First-principles data

α-cristobalite SiO2(101) surface with 4.9 single silanol groups per nm², band of the Si-O stretch of O bonded to Mo and Si (mixed with the bend of OH bonded to Si; one mode per cell) at the reacting site before the step O-Mo(NMe2)3* → O-MoH(NMe2)2* + MeN=CH2 (earlier: Mo(NMe2)4 binds at O-H and loses NMe2 as HNMe2), 1.6 nm² per periodic cell; r2SCAN+rVV10 (remark: not checked against measurements); IR band intensity per simulation cell (electric field along the surface normal): 310 km/mol